DFT results

Within r2SCAN, N-decorated O vacancy near the interface of amorphous SiO2 on amorphous InGaZnO4 (interface model 2) (d_int = 0.4 Å (in a-SiO2, from interface #1)) (remark: one site in one model; shallow levels aren't counted) is found to have a thermodynamically stable charge state with E_F at the valence band maximum of amorphous InGaZnO4 of 0.00 e and a charge state of lowest formation energy at the conduction band minimum of amorphous InGaZnO4 of -1 e. an O vacancy with added H near the interface of amorphous Al2O3 on amorphous InGaZnO4 (1.5 Å into the amorphous InGaZnO4 from interface 1) was studied in HISS (remark: one site in one model; shallow levels aren't counted; the passivant doesn't stay bonded at the defect; a nearby site is lower; a lower state of another sort isn't counted), where its thermodynamically stable charge state with E_F at the valence band maximum of amorphous InGaZnO4 equals 3 e and its charge state of lowest formation energy at the conduction band minimum of amorphous InGaZnO4 equals 1 e.